Calculated properties

formula, symmetry, functional, principal EFG component V_zz at the Sr site [×10²¹ V/m²], Sr-site field-gradient asymmetry parameter, Sr quadrupolar coupling magnitude [MHz], position of the highest-frequency peak in the strontium NQR spectrum [MHz], principal EFG component V_zz at the La site [×10²¹ V/m²], La-site field-gradient asymmetry parameter
Bi1 La1 O6 Sr2, No. 148, r2SCAN meta-GGA, 7.55, 0.00, 55.7, 9.28, 11.4, 0.00